Calculations on Sr on Zr's site next to Ta on Zr's site in monoclinic ZrO2 in P21/c (charge -2, spin 1/2, about C1 symmetry, nucleus: Zr with 7 O at 2.06 to 2.27 Å, 3.42 Å from the atom with the most spin) with hybrid DFT (HSE06) (remark: not checked against measurements) yield an e²qQ/h (⁹¹Zr) of -23.5 MHz and an asymmetry of the EFG tensor of 0.13.

Calculations on a free-standing (110) film of 4 cation layers cut from α-PbO2-type (Pbcn) GeO2 (indexed on a 4.3 × 5.3 × 4.8 Å cell, with 2 H2O taken up on each face per 33 Å² cell) with LDA on r²SCAN+rVV10 geometries (remark: not checked against measurements) yield an energy above the bulk rutile polymorph (P42/mnm) plus free H2O at 0 K of -96.4 meV per cation and a total energy of the uncleaved crystal relative to that of bulk rutile (space group P42/mnm) of 91.3 meV per cation.

With RPBE//r²SCAN+rVV10, we obtain for the reaction Cu* + Cl* + Htfac(g) → Cu(tfac)* + HCl(g) (tfac = trifluoroacetylacetonate) at a top Cu atom (originally bonded to 3 Cl) on CuCl(110) (1.60 nm² cell) (remark: not checked against measurements; the whole slab distorted, so it may not be the real surface) a reaction energy ΔE for taking up the ligand of 1.58 eV.

With optB88-vdW//rev-vdW-DF2, we obtain for hydrogenation of the surface acac ligand to Hacac* by H2O*, leaving OH*, on Rh(100) (Hacac: acetylacetone (enol), acac: acetylacetonate) (remark: the same calculation in rev-vdW-DF2 missed its lab check) an activation barrier with respect to the separately adsorbed reactants of 0.14 eV.

With DFT (PBEsol), we obtain for the band of the umbrella of CH3 bonded to N (2 modes per cell) at the reacting site before the step O-H* + (O)2Hf(C5H5)(NMe2)* → (O)3Hf(C5H5)* + HNMe2 (earlier: HfCp(NMe2)3 binds at O-H and loses NMe2 as HNMe2, then the grafted group loses NMe2 as HNMe2 to another O-H) on a-SiO2 terminated by OH at an areal density of 4.1 nm⁻² (1.5 nm² cell) (remark: not checked against measurements; one small patch, and a learned potential made the glass) a per-cell infrared absorption intensity for light polarized normal to the surface of 0.0 km/mol.

Calculations on the O interstitial near the interfaces of a HfO2/SiO2/Si(110) gate stack (4.1 Å into the amorphous HfO2 from interface 3, the second interface of SiO2 with HfO2, bonded to 2 Hf + 1 O at charge 0, bonded to 3 Hf at charge -2, Fermi level at the VBM of Si, against O2 molecules) with DFT (r2SCAN) (remark: one site in one model; the defect moves or rebonds away from this site; its depth differs with its charge; not checked against measurements) yield an E_form(q = -2) of -3.10 eV.

With PBEsol ΔSCF on r²SCAN+rVV10 geometries, we obtain for a Cl atom (bonded to Ti of the surface) of the adsorbed product of the step AlCl3 → AlCl2* + Cl* on clean TiN(100) (coverage 0.86 per nm²) (remark: its lab check passed, but had no case like this; the product may have lower forms) a binding energy of the Cl 2p3/2 photoemission line (zero at the Fermi level, calibrated using one measured line) of 197.94 eV.

Calculations on a W atom (in Cl2OW; bonded to O and 2 Cl, and to 2 O of the surface) of reacted WOCl4 (split into Cl2OW (on Al and O) and 2 × Cl (on Al)) on bare α-Al2O3(0001) (coverage 0.73 per nm²) with r²SCAN on r²SCAN+rVV10 geometries (remark: other products may be lower; less sure, as electrons probably drifted into a level that the hole pulls down) yield a q_Bader(W) with the core hole (hole charge included) of 2.52 e and an extra electrons in the adsorbate's Bader volumes with the core hole relative to the ground state (overestimate of charge transfer) of 0.55.

Calculations on the band of the Si-H stretch of SiH bonded to three Si (2 modes per cell) beside the reacting site before the step SiH3Cl(g) → SiH3* + Cl* (at two bonded surface atoms (bare Si and bare Si)) on H-terminated Si(110) (apart from the reaction site) (1.3 nm² cell) with r²SCAN+rVV10 yield a harmonic freq. (intensity-weighted avg.) of 2145 1/cm, a 0→1 transition wavenumber (Morse oscillator estimate) of 2064 1/cm and an ω_harm (D in place of H) of 1542 1/cm.

With PBEsol on HSE06 geometries, we obtain for Nb replacing Si (Nb_Si) in 4H-SiC in P6_3mc (4H polytype, charge 0, spin 1/2, on the quasi-cubic site of Si, about C1 symmetry, nucleus: Nb with 4 C at 2.02 to 2.12 Å, part of the defect and with the most spin) (remark: transition-metal guests' couplings missed their lab check; not fully relaxed; the orbital term is left out, and may be large) an anisotropic hyperfine constant b of ⁹³Nb (A∥ = a + 2b) of -62.4 MHz.

With DFT (r2SCAN), we obtain for Ga replacing Zn neighboring a missing Zn atom (Ga_Zn–v_Zn) in ZnO (net spin 1 μB at charge 0 and 0 μB at charge -1) (remark: such barriers missed their lab check, and real ones can be far lower) an electron capture barrier E_b (classical, CCD, initial charge state q = 0) of 0.36 eV, a Marcus barrier height for electron trapping at the defect with charge 0 of 0.46 eV and an E_b (Marcus), hole capture, q = -1 of 0.00 eV.

With TASK, we obtain for V_O with added N near the a-HfO2/a-In3GaZn2O8 interface (2.9 Å into the amorphous In3GaZn2O8 from interface 1) (remark: one site in one model; shallow levels aren't counted; the passivant doesn't stay bonded at the defect; includes a wider rearrangement of the stack; a more oxidized form may be more stable; its depth differs with its charge) a q(E_F = E_VBM), a-In3GaZn2O8 of 5 e.

With rev-vdW-DF2, we obtain for N2O adsorbed on bare Cu(100) (coverage 0.99 per nm², intact) (remark: at best metastable, as a reacted form is lower in r2SCAN+rVV10) a shortest N(adsorbate)-Cu(surface) bond length of 1.91 Å.

Calculations on a Ga atom (bonded to 4 O; 3.12 Å from the defect) at an O vacancy (charge 0; the missing O was bonded to 2 Ga and 1 Zn; nearest metals Zn at 1.6 Å, Ga at 1.7 Å, Ga at 2.4 Å, Ga at 3.1 Å and Ga at 3.2 Å) in amorphous oxide of Ga and Zn in the atomic ratio 2:1 with LAK on r²SCAN geometries (remark: such values missed their lab check; a learned potential made the glass) yield a ⁷¹Ga C_Q of 17.5 MHz.

Calculations on Mg replacing Al neighboring N replacing O (Mg_Al–N_O) in rhombohedral LaAlO3 (in its lowest form at each charge) with hybrid DFT (HSE06) (remark: rough, as the host's stress is far from linear; the supercell may bias an open shell's anisotropy; not checked against measurements) yield an algebraically smallest eigenvalue of P_ij, the elastic dipole tensor, in the +3 charge state with E_F at the valence-band edge (positive if the crystal expands) of 8.1 eV, a second-largest principal value of the elastic dipole tensor P_ij at q = +3 with the Fermi level at the valence band edge (positive sign for expansion) of 23.5 eV and a highest principal component of the elastic dipole tensor, P_max (charge state +3, Fermi level at the valence band maximum, positive for expansion of the host) of 38.1 eV.

Calculations on Sr replacing Sb (Sr_Sb) in BiSbTe3 in P2/m (an ordered alloy) with r²SCAN+rVV10 yield a QTAIM charge of the Sr atom with the defect in the -1 charge state of 1.42 e.